First-principles data

* orthorhombic Nb2Pd (space group Fmmm), (100)-oriented surface, 3.6 Å film: HISS+SOC theoretical Eg 0.00 eV
* Co2PtNi4 (space group Imm2), (100) surface, 5.1 Å film: r²SCAN vacuum work function 4.59 eV
* trigonal Zr2Pt4S6AsSe5 (space group P3m1), middle pair: r²SCAN (remark: doubtful: it includes the strain energy of another functional's geometry) pair binding energy (negative = bound) -0.224 eV
* tetragonal Ta5Sb4 (space group I4/m), (001)-oriented surface, 5.3 Å film: HISS (remark: doubtful: it includes the strain energy of another functional's geometry) surface energy per unit area 1.71 J/m2